| Crystal | Method | Remark | Height of the Ti atom above the outermost atomic plane (q = -1) [Å] | q_Bader(Ti), charge state -1 [e] |
|---|---|---|---|---|
| Ti adsorbed on free-standing single-layer 2H-MoTe2 | HSE | the same atoms are lower as another defect; such sites, shapes and spins missed their lab check | 1.61 | 0.96 |